Task: estimate the DFT-HSE06 result for a neutral Ge antisite on the S site (5-fold site) in Ge6S3SeTe2 in No. 1 (supercell size: 24 atoms).
Answer: computed largest spacing between adjacent energy levels near the Fermi level 0.211 eV and computed energy of the lowest unoccupied state relative to the highest occupied state 0.000 eV

Q: What does DFT-r2SCAN give for a neutral P antisite on the Ga site (site 7 of 8) in As6Ga8PSb in No. 6 (32-atom cell, μ_i = μ_i(pure element)) (remark: doubtful)?
A: The energy of formation is 2.62 eV.

Q: What does DFT-r2SCAN give for CdMg2Te6Zn3 in No. 1?
A: The a is 4.436 Å, the b is 7.301 Å and the c-axis lattice parameter is 11.83 Å.

Task: estimate the DFT-r2SCAN result for the Ba3O6Tc (010) surface in No. 12 (12.0-Å-thick slab).
Answer: surface energy 0.66 J/m²

Q: What does HSE06+BSE give for F6Rb3Sc in No. 225?
A: The ground-state direct-exciton binding energy is 2.351 eV, the E_opt (first bright exciton) is 6.082 eV and the refractive index n at 589 nm with electron-hole interaction is 1.524.

Q: What does DFT-r2SCAN give for P substituting for S (next to 1 Cd and 3 Mg) in Mg3Cd4S4Se3 in P1 (1 in 8)?
A: The a is 4.223 Å, the b is 9.153 Å, the c-axis lattice parameter is 10.25 Å, the average of the 4 shortest interatomic distances from the doping site is 2.543 Å and the relative change in volume per atom is 0.597 %.

Task: estimate the DFT-HSE06 result for B11 AgTi in No. 129.
Answer: density of states within about 0.4 eV of the Fermi energy 0.349 states/eV per atom

Q: What does DFT-HSE06 give for ZrSnS3Se in Pm?
A: The computed E_g is 0.54 eV.